compound	symmetry	functional	total magnetic moment per atom [μ_B/atom]
Sc<sub>5</sub>O<sub>2</sub>	No. 15	r2SCAN	0.00